Fe-Al compound Fe2Al5 [C2/m, #12]; r2SCAN meta-GGA; volume 14.3 Å³/atom